Calculated properties

crystal, theory, remark, "adsorption energy from the free atom, once it has entered or rearranged the surface [eV]"
single Ru adatom on 1 ML pseudomorphic Cu/Pt(111), r2SCAN+rVV10, "this method missed its lab check on metal adatoms; the program warned about an electronic state; functionals disagree on its spin; the added element's arrangement is assumed; one such structure, met by chance", -4.674
one hafnium atom adsorbed on the bare (0001) face of β-phase Si₃N₄, r2SCAN+rVV10, "this method missed its lab check on metal adatoms; a lower site may have been missed; the surface is metastable, as it has a lower form; one such structure, met by chance", -9.876